DFT results

- Ag2InSbS4 (space group No. 31): r²SCAN+rVV10 incompressibility 44 GPa
- IrCu5 (space group No. 12): r2SCAN meta-GGA incompressibility 188 GPa
- Y3AgAl3 (space group C2/m): r2SCAN meta-GGA incompressibility 71 GPa
- Zr4TaIn3 (space group No. 139): r2SCAN meta-GGA incompressibility 112 GPa
- La2CoB10 (space group No. 55): r2SCAN meta-GGA incompressibility 189 GPa
- LaPd2PtSi (space group No. 107): r2SCAN meta-GGA incompressibility 137 GPa
- NbPd2Zn3 (space group P4/mmm): r2SCAN meta-GGA incompressibility 159 GPa
- Y3Cu4Ga2 (space group No. 12): r2SCAN meta-GGA incompressibility 86 GPa
- Ca3Ir2Ge4 (space group No. 12): r2SCAN meta-GGA incompressibility 77 GPa
- Bi3InO6 (space group R-3): r2SCAN meta-GGA incompressibility 69 GPa
- Nb3Mo(PO4)6 (space group R3): r²SCAN+U incompressibility 62 GPa
- SrPt (space group No. 63): r2SCAN meta-GGA incompressibility 54 GPa
- LaRh2GeSi (space group I4mm): r2SCAN meta-GGA incompressibility 127 GPa
- ordered Ba4.5Ca1.5La2Fe4O15 (space group No. 1): r²SCAN+U incompressibility 99 GPa
- ScGaO3 (space group No. 194): r2SCAN meta-GGA incompressibility 204 GPa
- UVSe3 (space group No. 62): r2SCAN meta-GGA incompressibility 74 GPa
- Ag2SiO3 (space group P212121): r2SCAN meta-GGA incompressibility 98 GPa
- Sc4NiCu2Zn (space group No. 166): r2SCAN meta-GGA incompressibility 96 GPa
- NaNbS2 (space group No. 194): r2SCAN meta-GGA incompressibility 83 GPa
- Ca2Cu2ZrS5 (space group No. 12): r2SCAN meta-GGA incompressibility 63 GPa
- VCr7 (space group I4/mmm): r2SCAN meta-GGA incompressibility 117 GPa
- Nb5W3 (space group No. 123): r2SCAN meta-GGA incompressibility 220 GPa
- KBN2H6 (space group No. 4): r²SCAN+rVV10 incompressibility 18 GPa
- LaLu3S6 (space group P21/m): r2SCAN meta-GGA incompressibility 79 GPa
- ordered Ba0.8Sr0.2F2 (space group No. 87): r2SCAN meta-GGA incompressibility 63 GPa
- Nb4MoSb4 (space group I4/m): r2SCAN meta-GGA incompressibility 93 GPa
- Y2Ga3Si (space group No. 25): r2SCAN meta-GGA incompressibility 88 GPa
- YNi2Ir3 (space group No. 191): r2SCAN meta-GGA incompressibility 228 GPa
- Y5ZnTe4 (space group No. 87): r²SCAN+rVV10 incompressibility 62 GPa
- Sc5SiS4 (space group No. 87): r2SCAN meta-GGA incompressibility 98 GPa
- Ir2TaAl (space group No. 123): r2SCAN meta-GGA incompressibility 275 GPa
- Co2FeSnO6 (space group No. 146): r²SCAN+U incompressibility 199 GPa